DFT results

reaction CH$_{3}$C(CH$_{2}$)N* + O* → CH$_{3}$C(CH)N* + OH* on the Mo(321) surface | r2SCAN+rVV10//rev-vdW-DF2 (remark: the same calculation in rev-vdW-DF2 missed its lab check) | activation barrier from the separately adsorbed reactants: 1.26 eV
the reaction SiF* + H* → HF* + Si* on Ru/Si-terminated CsCl-type RuSi(110) | r2SCAN+rVV10//rev-vdW-DF2 (remark: the same calculation in rev-vdW-DF2 missed its lab check) | activation barrier from the separately adsorbed reactants: 2.30 eV
Al(C$_{2}$H$_{5}$)$_{3}$* + NiCl$_{2}$* → Al(C$_{2}$H$_{5}$)$_{3}$Cl* + NiCl* step on the (110) surface of NiAl with mixed Al/Ni termination | rev-vdW-DF2 (remark: this method missed its lab check; the saddle is only one stage's, and another may be higher; DFT didn't follow the whole path) | activation barrier from the separately adsorbed reactants: 0.89 eV
reaction TiCl4* + Si* → TiCl3* + SiCl* on Si/Ti-terminated C54-TiSi2(131) (axes a < b < c) | rev-vdW-DF2 (remark: this method missed its lab check; the barrier may be too low, as DFT didn't follow the whole path) | activation barrier from the separately adsorbed reactants: 0.92 eV
H$_{2}$(ads) + F(ads) → HF(ads) + H(ads) on Si-terminated tetragonal MoSi$_{2}$(112) | r2SCAN+rVV10//rev-vdW-DF2 (remark: the same calculation in rev-vdW-DF2 missed its lab check) | activation barrier from the separately adsorbed reactants: 1.72 eV
reaction CH$_{3}$NC(CH$_{3}$)NC* + O* → CH$_{2}$NC(CH$_{3}$)NC* + OH* on the Rh(111) surface | rev-vdW-DF2 (remark: this method missed its lab check) | activation barrier from the separately adsorbed reactants: 1.30 eV
the reaction Al(CH3)3* + RuF5* → Al(CH3)3F* + RuF4* on Al-terminated RuAl(100) | optB88-vdW//rev-vdW-DF2 (remark: the same calculation in rev-vdW-DF2 missed its lab check; a lower minimum lies just before the saddle; DFT didn't follow the whole path) | activation barrier from the separately adsorbed reactants: 0.28 eV
surface reaction AlI(ads) + H(ads) → Al(ads) + HI(ads) on Al/Ir-terminated IrAl(110) | r2SCAN+rVV10//rev-vdW-DF2 (remark: the same calculation in rev-vdW-DF2 missed its lab check; probably too high; only an estimate, as no saddle converged) | activation barrier from the separately adsorbed reactants: 2.78 eV
c-[C(CHC)CHCCHCHCH]* + O* → c-[C(CHC)CCCHCHCH]* + OH* on Ru(10$\bar{1}$1) | rev-vdW-DF2 (remark: this method missed its lab check; the barrier may be too low, as DFT didn't follow the whole path) | activation barrier from the separately adsorbed reactants: 1.68 eV
AlH(CH$_{3}$)$_{2}$Cl(ads) + Ti(CH$_{3}$)Cl$_{2}$(ads) → Al(CH$_{3}$)$_{2}$Cl(ads) + TiH(CH$_{3}$)Cl$_{2}$(ads) on Al-terminated γ-TiAl(110) | optB88-vdW//rev-vdW-DF2 (remark: the same calculation in rev-vdW-DF2 missed its lab check; a bond is so stretched that an adsorbate may be little more than its pieces; the saddle is only one stage's, and another may be higher; the barrier may be far too high, as the path may not begin at the reactant's lowest pose; the path may not begin at the reactant's pose; DFT didn't follow the whole path) | activation barrier from the separately adsorbed reactants: 0.26 eV
reaction Ir(CH2CHCHCH2)(Cp)* + O* → Ir(CH2CHCHCH2)* + cyclo[CH(O)CHCHCHCH]* on Ir(111) | RPBE//rev-vdW-DF2 (remark: the path may rise further; only an estimate, as no saddle converged) | activation barrier from the separately adsorbed reactants: 1.41 eV
the reaction CCHCHCHC* + O* → CCHCCHC* + OH* on Ni(111) | rev-vdW-DF2 (remark: this method missed its lab check; a much lower path may exist) | activation barrier from the separately adsorbed reactants: 1.99 eV